Simulation summary

compound & system & theory & remark & mean separation of the defect's chlorine atom from 2 neighbouring silicon atoms [angstrom] & net μ$_{spin}$ [Bohr magnetons] \\
\hline
4H-SiC & pair made of a substitutional chlorine impurity at the carbon site and a substitutional titanium impurity at the silicon site, 4H polytype, charge -1, Cs symmetry & r²SCAN & the ground state's spin is unsure & 2.245 & 2 \\